Simulation summary

| compound | system | method | remark | result |
|---|---|---|---|---|
| clean (110) surface of molybdenum | B atom (in B2H5; bonded to 3 H and B, and to 2 Mo of the surface) of reacted B2H6 (split into B2H5 (on Mo) and H (on Mo)), surface coverage 0.89 nm⁻² | PBEsol ΔSCF on r2SCAN+rVV10 geometries | its lab check passed, but had no case like this; other products may be lower | B 1s core-level binding energy (CLBE, Fermi-level reference, aligned to one measured peak) 188.92 eV |
| surface-hydroxylated (0001) α-Al2O3 (areal density of bridging OH = 15.3 nm⁻²) | B atom (in BCl2; bonded to 2 Cl, and to O of the surface) of the adsorbed product of the step O-H* + BCl3 → O-BCl2* + HCl, surface coverage 0.73 nm⁻² | r2SCAN ΔSCF on r2SCAN+rVV10 geometries | its lab check passed, but had no case like this; the product may have lower forms; less sure, as electrons probably drifted into a level that the hole pulls down | EB(B 1s) (adsorbate-free surface E_vac = 0, calibrated to one experimental line) 197.56 eV |
| clean (110) surface of tungsten | B atom (bonded to 4 H and B, and to 2 W of the surface) of intact adsorbed B2H6, surface coverage 0.88 nm⁻² | RPBE ΔSCF on r2SCAN+rVV10 geometries | its lab check passed, but had no case like this; partly dissociated, with a bond stretched by over 18%; at best metastable, as a reacted form is lower | B 1s core-level binding energy (CLBE, Fermi-level reference, aligned to one measured peak) 190.71 eV |
| amorphous Si3N4 bearing 4.3 NH2 groups and 4.3 NH groups per square nanometer | B atom (bonded to 3 Cl, and to N of the surface) of intact adsorbed BCl3, surface coverage 0.86 nm⁻² | r2SCAN ΔSCF on r2SCAN+rVV10 geometries | its lab check passed, but had no case like this; one small patch, and a learned potential made the glass; the surface is metastable, as it has a lower form | EB(B 1s) (adsorbate-free surface E_vac = 0, calibrated to one experimental line) 196.33 eV |
| clean NiAl(110) | B atom (in B2H5; bonded to 3 H and B, and to Ni and Al of the surface) of reacted B2H6 (split into B2H5 (on Al and Ni) and H (on Ni)), surface coverage 1.08 nm⁻² | PBEsol ΔSCF on r2SCAN+rVV10 geometries | its lab check passed, but had no case like this; other products may be lower | B 1s core-level binding energy (CLBE, Fermi-level reference, aligned to one measured peak) 189.04 eV |
| α-cristobalite SiO2(101) with 2.4 OSiMe3 and 2.4 OH per nm² | B atom (bonded to 3 F, and to O of the surface) of intact adsorbed BF3, coverage 0.61 per nm² | HSE06 ΔSCF on r2SCAN+rVV10 geometries | its lab check passed, but had no case like this; one of several forms of this termination | EB(B 1s) (adsorbate-free surface E_vac = 0, calibrated to one experimental line) 199.93 eV |
| clean (0001) surface of ruthenium | B atom (in BH2; bonded to 2 H, and to 3 Ru of the surface) of the adsorbed product of the step BH3 → BH2* + H*, surface coverage 0.99 nm⁻² | PBEsol ΔSCF on r2SCAN+rVV10 geometries | its lab check passed, but had no case like this; the product may have lower forms | B 1s core-level binding energy (CLBE, Fermi-level reference, aligned to one measured peak) 188.75 eV |
| Si(100)-(2×1) with one OH and one H coadsorbed on each dimer in a non-alternating arrangement along the row | B atom (bonded to 3 F, and to O of the surface) of intact adsorbed BF3, surface coverage 0.85 nm⁻² | r2SCAN ΔSCF on r2SCAN+rVV10 geometries | its lab check passed, but had no case like this | EB(B 1s) (adsorbate-free surface E_vac = 0, calibrated to one experimental line) 199.08 eV |
| hydroxylated monoclinic HfO2(-111), with 2.3 terminal OH and 2.3 bridging OH per nm² | B atom (in B2H6; bonded to 3 H, and to O of the surface) of reacted B2H6 (rearranged), coverage 0.76 per nm² | HSE06 ΔSCF on r2SCAN+rVV10 geometries | its lab check passed, but had no case like this; other products may be lower | EB(B 1s) (adsorbate-free surface E_vac = 0, calibrated to one experimental line) 195.52 eV |
| clean CoSi2(111) with the surface stacking sequence Si/Co/Si | B atom (in B2H5; bonded to 3 H and B, and to Si and Co of the surface) of reacted B2H6 (split into B2H5 (on Co and Si) and H (on Co)), surface coverage 0.91 nm⁻² | PBEsol ΔSCF on r2SCAN+rVV10 geometries | its lab check passed, but had no case like this; other products may be lower | B 1s core-level binding energy (CLBE, Fermi-level reference, aligned to one measured peak) 189.92 eV |
| NH2/NH3-terminated AlN(0001) (3:1, one adsorbate on each top Al atom) | B atom (bonded to 3 F, and to N of the surface) of intact adsorbed BF3, surface coverage 1.00 nm⁻² | PBEsol ΔSCF on r2SCAN+rVV10 geometries | its lab check passed, but had no case like this; the slab has an unscreened polarization field; the slab's own field lowers the top's lines by roughly 0.55 eV against the substrate's | EB(B 1s) (adsorbate-free surface E_vac = 0, calibrated to one experimental line) 197.56 eV |
| bare Ge(100), with buckled dimers (p(2×2)) | B atom (in BCl2; bonded to 2 Cl, and to Ge of the surface) of reacted BCl3 (split into BCl2 (on Ge) and Cl (on Ge)), coverage 0.78 per nm² | PBEsol ΔSCF on r2SCAN+rVV10 geometries | its lab check passed, but had no case like this; other products may be lower; less sure, as electrons probably drifted into a level that the hole pulls down | EB(B 1s) (adsorbate-free surface E_vac = 0, calibrated to one experimental line) 196.04 eV |